We ran PBE on Al2Pd (space group Fm-3m, #225) and found that its formation energy is -0.6 eV per atom.

We ran r2SCAN+D4 on ZnGeP2S6 (space group R3, #146) and found that its formation energy is -0.3 eV per atom.

When ordered InGa0.5Al0.5O3 (space group P-6m2, #187) is calculated with a calculation of effective masses (r2SCAN on HSE06's structure, without spin-orbit coupling), the hole effective mass in the lightest direction is 3.57 m0, the highest hole effective mass in any crystal direction is 4.17 m0, the splitting between the top two valence bands at the VBM is 0.43 eV, the minimum energy separation to the next conduction band for states near the CBM is 1.82 eV and the closest approach in energy of the top valence band to the next lower band around the VBM is 0.24 eV.

We ran HSE06 on Mg3BiBr3 (space group Pm-3m, #221) and found that its calculated energy gap is 1.6 eV.

When C3N4 (space group Cmcm) is calculated with r2SCAN+rVV10, the formation energy is 0.3 eV per atom.

When Ag2SrSb2 (space group I4/mmm, #139) is calculated with r²SCAN, the net spin moment is 0.0 μB per atom.

When Cd2Mg2Ba (space group P4/nmm, #129) is calculated with r²SCAN, the width of the hyperbolic energy window is 0.00 eV, the chroma is 6, the perceptual lightness L* is 79, the a* is 6, the b* is 0.00 and the minimum plasma frequency over polarization directions is 3.67 eV.

We ran r²SCAN on CaI3SCN (space group Pmn21, #31) and found that its net spin moment is 0.0 μB per atom.

We ran HSE06 on Sc2CaSe4 (space group P2/m, #10) and found that its calculated Eg (direct) is 1.54 eV.

When Zn4Cu2PdCa2 (space group C2/m, #12) is calculated with PET-OMAD, the temperature derivative of pressure at constant volume and 300 K from a machine-learned interatomic potential is 2.84 MPa/K.

When KNa2NiSi3 (space group Cmcm) is calculated with r2SCAN+rVV10, the formation energy is -0.1 eV per atom.

We ran HSE06 on HgAsO3 (space group P-31m) and found that its calculated Eg (direct) is 2.88 eV.